DFT results

Q: What does GW (G0W0 from PBE) give for Sr3GeO4 [Amm2]?
A: The theoretical E_g (direct) is 3.217 eV.

Q: What does BEEF-vdW give for ScAlN2 [R3m] (ε_biax = +3% in the (0001) plane, all other strains zero)?
A: The total energy per atom referenced to zero strain is 24.12 meV/atom and the mean in-plane stress σ_∥ (positive = tensile) is 9.652 GPa.